Calculated properties

Task: estimate the HSE result for KPH2 in Imm2, #44.
Answer: calculated band gap E_g 3.0 eV

Task: estimate the HSE result for CeHfO4 in P21, #4.
Answer: calculated band gap E_g 3.5 eV

Q: What does HSE06+D3 give for La2GeBr2 in R-3m, #166?
A: The calculated band gap E_g is 0.7 eV.

Q: What does r²SCAN give for CsBiF6 (cesium hexafluorobismuthate) in R-3, #148?
A: The calculated band gap E_g is 4.0 eV.

Q: What does r²SCAN give for NaSbO2 (sodium antimonite) in C2/m, #12?
A: The calculated band gap E_g is 1.4 eV.

Q: What does HSE give for ZrBrCl4 in C2, #5?
A: The calculated band gap E_g is 2.9 eV.

Task: estimate the HSE result for gamma-stannous fluoride in P41212, #92.
Answer: calculated band gap E_g 4.2 eV

Task: estimate the r2SCAN+rVV10 result for SrMn2Sb2 in P-3m1, #164.
Answer: calculated band gap E_g 0.4 eV

Q: What does r²SCAN give for anatase iridium oxide in I41/amd, #141?
A: The calculated band gap E_g is 0.0 eV.
Experiment gives IrO2 (rutile, P42/mnm) a band gap of 0 eV (metallic, no gap).

Q: What does HSE give for BaInSbO in Pmn21, #31?
A: The calculated band gap E_g is 1.6 eV.

Task: estimate the r²SCAN result for Sr6GaGe in P-6, #174 (without spin polarization).
Answer: calculated band gap E_g 0.0 eV

Q: What does DD-r2SCANH with spin-orbit coupling give for Hf(CN2)2 in Pbcn?
A: The calculated band gap E_g is 4.8 eV.

Task: estimate the HSE result for Ba4Ti3Si3O16 in Cmc21, #36.
Answer: calculated band gap E_g 5.7 eV

Q: What does r²SCAN give for SrOI2 in R3m, #160?
A: The calculated band gap E_g is 1.3 eV.

Q: What does an optimally tuned hybrid with spin-orbit coupling give for Ca7Mg5Te4O24 in R3, #146?
A: The calculated band gap E_g is 5.8 eV.

Task: estimate the DD-RSH-CAM with spin-orbit coupling result for Sr2HgS3 in C2/m.
Answer: calculated band gap E_g 4.2 eV